## rhombohedral Hf3ZrN3 [No. 160]
r²SCAN results
DOS near E_F (about ±0.2 eV): 0.571 states/eV per atom